Relaxed structures from a DFT study of the reaction Si-H + H2 → Si-H + H2 of one molecule with one Si-H bond in hydrogenated amorphous silicon carbonitride (SiCN:H) with 21% H (modelled as Si46N32C26H28)

They can include metastable forms, forms that only their symmetry keeps from distorting, and reference structures, such as a clean host or a free molecule. Many lattices were held, and may come from another functional. Learned potentials proposed many of the starting structures, and made any amorphous part.

A cell of the film with the gas or its products, at a minimum along the reaction's path (26 C, 30 H, 32 N and 46 Si atoms), relaxed in r2SCAN+rVV10:
134
Lattice="10.6766 -0.1583 -0.1676 -0.1569 11.6929 0.0446 -0.16 0.0459 11.3852" pbc="T T T"
Si 6.609 5.177 0.207
H 1.89 7.648 0.221
Si 3.774 9.565 0.207
C 6.732 11.18 0.207
H 2.24 1.452 0.257
C 3.708 11.359 0.337
H 1.246 4.72 0.444
H 7.487 0.37 0.464
Si 4.748 2.998 0.527
N 5.669 6.673 0.476
H 1.449 11.11 0.807
H 10.558 7.004 1.267
C 9.511 7.332 1.282
H 7.042 3.114 1.382
C 6.215 3.838 1.388
Si 9.386 9.146 1.455
N 4.931 9.088 1.558
H 9.875 0.626 1.703
N 3.916 2.132 1.782
Si 6.191 10.329 1.829
Si 3.995 0.407 2.039
H 8.974 6.684 1.974
Si 5.026 7.392 1.97
H 2.646 8.045 1.989
Si 1.065 11.178 2.214
H 2.649 6.335 2.321
H 0.525 1.859 2.407
H 5.991 4.092 2.427
C 7.787 9.53 2.402
C 0.076 0.867 2.522
C 3.177 7.269 2.55
N 0.122 9.744 2.47
H 6.301 0.863 2.636
H 3.961 2.654 2.663
H 6.964 6.068 2.71
C 5.678 0.019 2.991
H 3.87 4.824 3.008
H 8.103 10.341 3.093
N 2.556 11.506 3.151
C 6.312 6.74 3.284
H 9.126 4.32 3.561
Si 7.422 8.265 3.725
H 1.427 4.351 3.824
Si 10.432 8.976 3.861
N 3.95 4.846 4.023
Si 10.296 0.414 4.102
H 8.605 1.959 4.114
H 8.642 4.507 4.099
H 0.992 8.397 4.24
N 9.095 7.881 4.267
N 8.72 0.989 4.413
Si 2.964 7.688 4.388
H 1.458 1.99 4.682
Si 5.256 5.85 4.678
N 10.023 10.408 4.685
H 6.265 1.998 4.803
Si 2.364 4.944 4.819
Si 2.996 11.19 4.828
N 6.497 9.133 4.913
Si 5.896 0.568 4.984
C 3.319 9.394 5.104
N 0.696 1.614 5.244
N 1.833 6.593 5.208
N 4.415 7.206 5.177
H 7.569 6.554 5.612
Si 4.953 8.729 5.604
N 4.293 0.505 5.721
Si 8.813 7.287 5.878
N 1.783 11.15 6.017
Si 8.669 0.859 6.139
H 2.129 2.993 6.209
H 9.485 3.012 6.151
C 2.52 3.994 6.373
C 5.59 5.24 6.428
Si 10.016 9.864 6.359
C 7.11 -0.079 6.451
Si 7.04 9.713 6.476
H 6.545 4.717 6.591
Si 0.902 7.087 6.596
N 0.678 8.819 6.61
Si 2.199 9.622 6.59
Si 1.078 0.709 6.677
N 8.837 2.486 6.741
N 9.989 6.281 6.654
C 8.586 8.847 6.948
C 10.096 -0.111 6.966
Si 4.319 3.985 7.062
H 7.733 6.013 7.318
C 5.585 8.844 7.355
Si 4.162 1.007 7.508
N 4.998 2.501 7.682
Si 5.611 6.871 7.728
Si 2.089 4.741 8.072
C 2.227 1.014 8.19
C 7.375 6.525 8.207
Si 6.992 0.33 8.311
C 1.488 6.483 8.266
C 2.821 9.541 8.337
Si 8.961 2.729 8.45
Si 10.274 6.001 8.418
N 3.681 4.575 8.492
Si 8.278 8.056 8.627
Si 4.636 9.812 8.627
Si 9.882 -0.075 8.762
N 9.166 4.456 8.782
C 5.056 11.616 8.79
N 7.403 1.972 8.889
N 10.169 1.607 9.12
Si 1.976 11.032 9.114
N 8.117 11.073 9.15
Si 2.648 7.769 9.215
Si 5.885 2.709 9.276
N 1.297 3.857 9.305
C 4.459 6.929 9.268
Si 1.184 2.143 9.417
Si 7.688 5.166 9.379
C 9.841 7.492 9.536
N 0.353 10.688 9.519
Si 4.423 5.16 9.836
C 6.096 4.416 9.865
C 7.331 8.404 10.252
N 4.737 9.338 10.314
Si 0.098 9.201 10.434
Si 5.582 7.852 10.474
Si 7.797 10.171 10.604
Si 5.153 0.23 10.658
N 5.127 1.971 10.656
C 1.95 8.532 10.926
Si 1.935 3.898 10.974
N 7.996 5.654 11.008
Si 8.656 7.212 10.99
N 1.674 2.208 11.054
N 3.604 4.346 11.195
N 9.43 9.81 11.251

A cell of the film with the gas or its products, at a minimum along the reaction's path (26 C, 30 H, 32 N and 46 Si atoms), relaxed in r2SCAN+rVV10:
134
Lattice="10.6766 -0.1583 -0.1676 -0.1569 11.6929 0.0446 -0.16 0.0459 11.3852" pbc="T T T"
N 9.542 9.775 -0.1
Si 6.555 5.194 0.234
H 1.844 7.661 0.25
Si 3.724 9.578 0.234
C 6.682 11.194 0.239
H 2.12 1.536 0.333
H 1.172 4.891 0.28
C 3.654 11.372 0.362
H 7.436 0.385 0.495
Si 4.693 3.013 0.543
N 5.614 6.689 0.503
H 1.401 11.121 0.84
H 10.509 7.012 1.293
C 9.462 7.339 1.312
H 6.978 3.129 1.413
C 6.154 3.858 1.413
Si 9.34 9.152 1.487
N 4.882 9.103 1.586
H 9.781 0.549 1.74
N 3.908 2.133 1.818
Si 6.144 10.338 1.86
H 8.926 6.69 2.003
Si 4.971 7.407 1.999
H 2.593 8.079 2.026
Si 3.95 0.407 2.065
H 1.959 3.23 2.089
H 1.417 3.743 2.127
Si 1.012 11.18 2.246
H 0.388 1.845 2.405
H 5.921 4.113 2.449
H 2.58 6.369 2.353
C 7.74 9.538 2.432
C -0.012 0.839 2.545
N 0.081 9.738 2.502
C 3.119 7.297 2.583
H 6.248 0.87 2.669
H 4.016 2.642 2.701
H 6.91 6.08 2.735
C 5.63 0.022 3.025
H 3.781 4.863 3.031
H 8.055 10.349 3.123
N 2.503 11.524 3.179
C 6.258 6.75 3.31
Si 7.373 8.274 3.756
Si 10.381 8.983 3.895
H 1.279 4.441 3.966
N 3.87 4.874 4.045
Si 10.235 0.414 4.132
H 8.555 1.971 4.143
N 9.046 7.885 4.298
H 0.943 8.414 4.292
N 8.663 1.002 4.447
Si 2.917 7.718 4.424
H 1.404 1.993 4.697
Si 5.195 5.864 4.699
N 9.965 10.414 4.718
H 6.215 2.009 4.829
Si 2.302 4.989 4.875
N 6.454 9.149 4.943
Si 2.947 11.211 4.858
Si 5.848 0.579 5.016
C 3.276 9.42 5.137
N 4.373 7.23 5.198
N 0.639 1.624 5.263
N 1.799 6.64 5.271
H 7.518 6.565 5.646
Si 4.909 8.749 5.633
N 4.243 0.524 5.751
Si 8.763 7.297 5.912
N 1.732 11.169 6.043
Si 8.617 0.876 6.173
H 2.068 3.022 6.217
H 9.438 3.028 6.186
C 2.485 4.008 6.399
C 5.54 5.254 6.446
Si 9.964 9.879 6.394
C 7.06 -0.064 6.485
Si 6.993 9.728 6.508
H 6.499 4.735 6.601
Si 0.853 7.118 6.645
Si 2.152 9.644 6.622
Si 1.025 0.726 6.703
N 9.943 6.299 6.691
N 0.628 8.846 6.655
N 8.789 2.503 6.773
C 10.044 -0.095 6.996
C 8.537 8.859 6.981
Si 4.275 3.998 7.088
H 7.684 6.023 7.349
C 5.538 8.86 7.385
Si 4.112 1.022 7.539
N 4.95 2.516 7.712
Si 5.562 6.887 7.753
Si 2.048 4.76 8.079
C 2.176 1.025 8.22
C 7.324 6.537 8.237
Si 6.943 0.343 8.344
C 1.439 6.498 8.306
C 2.774 9.557 8.368
Si 8.913 2.742 8.483
N 3.638 4.603 8.513
Si 10.227 6.011 8.456
Si 8.229 8.067 8.658
Si 4.588 9.827 8.657
Si 9.832 -0.064 8.793
N 9.116 4.469 8.818
C 5.006 11.63 8.819
N 7.354 1.986 8.921
Si 1.925 11.045 9.144
N 10.117 1.616 9.151
Si 2.6 7.783 9.246
N 8.067 11.085 9.181
Si 5.835 2.724 9.303
N 1.246 3.858 9.28
C 4.413 6.948 9.295
Si 1.132 2.155 9.439
Si 7.636 5.179 9.409
N 0.303 10.7 9.549
C 9.791 7.504 9.569
C 6.044 4.43 9.895
Si 4.374 5.18 9.862
C 7.283 8.417 10.283
N 4.69 9.355 10.343
Si 5.533 7.868 10.502
Si 0.049 9.212 10.464
Si 7.749 10.184 10.637
Si 5.102 0.243 10.687
N 5.073 1.984 10.678
Si 1.868 3.96 10.949
N 7.943 5.668 11.038
Si 8.606 7.224 11.02
C 1.903 8.546 10.956
N 1.6 2.273 11.081
N 3.544 4.365 11.216

A cell of the film with the gas or its products, at a minimum along the reaction's path (26 C, 30 H, 32 N and 46 Si atoms), relaxed in r2SCAN+rVV10:
134
Lattice="11.2932 -0.0652 0.0186 -0.0687 11.1147 0.2766 0.0202 0.2723 11.0325" pbc="T T T"
N 8.84 1.574 0.229
C 5.509 1.438 0.45
Si 1.48 2.768 0.522
N 8.274 5.839 0.457
N 2.695 10.997 0.54
Si 6.959 9.151 0.647
Si 9.916 2.868 0.831
C 5.275 9.827 0.756
C 4.578 4.493 0.856
Si 2.955 5.465 0.931
N 11.093 10.877 0.928
H 10.864 7.327 1.018
N 11.226 6.4 1.234
Si 4.351 8.243 1.184
H 9.216 8.96 1.311
C 8.55 9.84 1.346
C 6.023 7.343 1.426
N 0.119 2.34 1.544
Si 4.595 2.739 1.521
C 2.839 2.254 1.607
Si 5.755 0.115 1.789
Si 2.816 0.455 1.94
Si 5.661 5.396 1.951
Si 8.395 5.372 2.14
Si 0.036 0.685 2.191
H 10.611 4.289 2.155
C 9.604 3.94 2.314
N 7.014 4.397 2.341
H 2.514 2.743 2.536
N 7.077 0.356 2.712
N 3.545 8.335 2.739
C 2.279 5.761 2.847
Si 0.418 6.245 2.841
N 1.46 0.11 2.941
N 8.066 6.853 3.114
Si 8.46 10.715 3.058
C 4.226 11.121 3.144
C 5.092 2.761 3.35
Si 6.345 7.352 3.303
C 9.95 0.745 3.386
H 11.234 4.925 3.405
C 5.054 6.001 3.524
Si 9.809 2.634 3.685
Si 6.869 3.263 3.659
Si 3.493 6.889 3.693
Si 4.143 9.476 3.878
H 1.799 3.208 3.966
C 10.773 7.316 4.086
N 5.809 8.815 4.147
H 11.227 8.315 4.164
Si 4.636 1.173 4.273
N 8.232 2.567 4.332
Si 2.215 4.57 4.335
Si 4.857 4.357 4.373
Si 8.907 7.626 4.405
C 8.603 9.563 4.641
Si 1.808 11.047 4.923
N 6.37 4.196 4.992
N 2.874 9.66 5.104
Si 6.784 9.799 5.237
C 3.042 1.244 5.28
C 5.933 0.312 5.37
N 10.531 3.039 5.382
N 1.098 5.209 5.385
Si 9.73 10.988 5.382
H 2.638 2.236 5.457
N 3.586 4.472 5.476
N 3.465 7.154 5.487
H 6.743 1.021 5.567
Si 0.071 6.583 5.623
N 7.969 6.797 5.694
Si 8.876 2.652 5.931
H 0.301 0.979 6.016
Si 7.085 5.261 6.008
C 0.235 11.029 5.987
H 3.313 0.859 6.269
Si 2.618 8.442 6.301
H 5.465 0.125 6.352
N 8.942 0.899 6.423
Si 0.276 4.12 6.426
H 7.741 7.473 6.431
N 8.198 4.089 6.606
Si 3.916 5.853 6.584
C 0.888 7.892 6.605
H 6.766 9.162 6.589
H 0.123 8.644 6.819
H 0.412 10.497 6.929
N 5.706 5.758 7.044
C 10.7 5.543 7.13
Si 9.255 4.694 7.759
Si 0.827 6.574 7.899
N 1.187 3.618 7.981
H 6.882 7.834 8.044
H 2.65 0.825 8.107
H 2.245 1.448 8.051
C 2.701 6.033 8.112
C 3.187 8.855 8.105
Si 8.893 1.088 8.159
H 4.288 8.898 8.203
Si 6.634 6.422 8.347
H 2.838 9.876 8.325
C 9.685 2.8 8.354
H 4.559 3.386 8.379
H 6.505 0.977 8.567
N 8.228 5.694 8.714
Si 2.523 4.441 9
N 7.362 1.232 9.055
H 4.415 0.353 9.175
H 9.045 2.93 9.23
Si 0 3.124 9.174
N 4.189 3.814 9.232
H 10.463 10.619 9.222
Si 2.587 7.537 9.373
N 9.613 11.087 9.531
C 0.686 7.209 9.591
H 8.157 8.821 9.643
H 0.012 8.069 9.693
H 1.034 10.624 9.66
N 5.918 6.214 9.876
N 1.052 2.097 10.137
Si 5.431 4.562 10.249
Si 8.455 4.934 10.248
N 7.049 3.813 10.347
N 7.417 8.561 10.283
C 10.312 4.353 10.435
Si 1.218 0.413 10.547
Si 7.186 2.108 10.581
H 4.364 7.003 10.571
Si 4.445 0.347 10.656
C 1.802 4.754 10.848
Si 0.259 5.818 10.79
Si 9.573 0.223 11.004
Si 6.979 7.076 10.966
C 3.435 7.384 11.044

A cell of the film with the gas or its products, at a minimum along the reaction's path (26 C, 30 H, 32 N and 46 Si atoms), relaxed in r2SCAN+rVV10:
134
Lattice="11.2932 -0.0652 0.0186 -0.0687 11.1147 0.2766 0.0202 0.2723 11.0325" pbc="T T T"
N 8.788 1.609 0.229
C 5.452 1.479 0.45
Si 1.436 2.801 0.51
N 8.225 5.866 0.459
N 2.634 11.027 0.564
Si 6.905 9.18 0.658
C 5.215 9.869 0.728
Si 9.867 2.902 0.825
C 4.525 4.531 0.853
Si 2.901 5.501 0.923
N 11.043 10.912 0.917
H 10.799 7.349 1.011
N 11.177 6.429 1.225
Si 4.291 8.283 1.172
H 9.164 8.996 1.312
C 8.499 9.877 1.346
C 5.968 7.388 1.42
N 0.071 2.371 1.526
Si 4.542 2.778 1.524
C 2.787 2.296 1.607
Si 5.696 0.156 1.785
Si 5.606 5.43 1.95
Si 2.759 0.499 1.952
Si 8.339 5.399 2.14
Si 11.276 0.658 2.204
H 10.556 4.319 2.157
C 9.549 3.967 2.312
N 6.956 4.427 2.341
H 2.457 2.793 2.529
N 7.02 0.384 2.707
N 3.486 8.373 2.73
C 2.227 5.795 2.84
Si 0.366 6.274 2.832
C 4.238 0.046 2.875
N 1.404 0.162 2.955
N 8.009 6.885 3.107
Si 8.408 10.75 3.052
Si 6.288 7.388 3.296
C 9.895 0.78 3.38
C 5.031 2.795 3.357
H 11.188 4.952 3.395
C 4.999 6.038 3.521
Si 9.75 2.666 3.685
Si 6.811 3.296 3.661
Si 3.438 6.926 3.685
Si 4.083 9.511 3.873
H 1.754 3.241 3.963
C 10.716 7.342 4.074
N 5.752 8.852 4.13
H 11.174 8.34 4.156
Si 4.576 1.206 4.291
N 8.173 2.597 4.331
Si 2.164 4.605 4.33
Si 4.804 4.396 4.374
Si 8.853 7.657 4.396
C 8.552 9.597 4.629
Si 1.75 11.083 4.936
N 6.316 4.234 4.992
N 2.814 9.694 5.101
Si 6.732 9.831 5.217
C 2.98 1.278 5.321
C 5.881 0.341 5.368
N 10.474 3.067 5.377
N 1.041 5.239 5.377
Si 9.674 11.021 5.378
H 2.572 2.274 5.454
N 3.533 4.511 5.475
N 3.407 7.191 5.479
H 6.689 1.049 5.573
Si 0.009 6.608 5.613
N 7.921 6.828 5.689
Si 8.819 2.684 5.929
H 0.241 1.005 6.034
Si 7.035 5.296 6.008
C 0.174 11.058 5.994
H 5.406 0.155 6.345
H 3.224 0.921 6.335
Si 2.55 8.473 6.293
N 8.883 0.93 6.42
Si 0.224 4.148 6.42
H 7.694 7.506 6.424
H 6.718 9.163 6.547
N 8.141 4.118 6.608
Si 3.863 5.894 6.58
C 0.822 7.919 6.592
H 0.055 8.669 6.809
H 0.343 10.514 6.929
N 5.656 5.8 7.042
C 10.644 5.568 7.122
Si 9.203 4.72 7.759
Si 0.769 6.603 7.888
N 1.141 3.65 7.966
H 6.849 7.868 8.043
C 2.646 6.068 8.105
C 3.117 8.88 8.095
Si 8.84 1.124 8.156
H 4.216 8.869 8.178
H 5.856 10.147 8.211
Si 6.588 6.459 8.346
H 2.823 9.916 8.319
C 9.642 2.828 8.351
H 4.516 3.419 8.378
H 6.461 1.001 8.582
N 8.179 5.724 8.713
H 6.047 9.921 8.894
Si 2.474 4.472 8.986
N 7.314 1.29 9.053
H 4.251 0.473 9.175
H 9.013 2.952 9.235
Si 11.257 3.083 9.176
N 4.142 3.854 9.225
H 10.405 10.648 9.217
Si 2.522 7.571 9.366
N 9.556 11.117 9.528
C 0.625 7.237 9.582
H 1.021 10.683 9.631
H 11.242 8.03 9.703
H 8.149 8.84 9.678
N 5.869 6.254 9.875
N 1.029 2.126 10.117
Si 5.381 4.6 10.246
Si 8.406 4.965 10.247
N 7.394 8.587 10.302
N 6.997 3.852 10.35
C 10.264 4.381 10.429
Si 1.175 0.448 10.544
Si 7.134 2.149 10.582
H 4.307 7.041 10.561
Si 4.369 0.402 10.654
C 1.753 4.787 10.837
Si 0.207 5.846 10.781
Si 9.519 0.258 11.001
Si 6.933 7.105 10.971
C 3.377 7.42 11.035
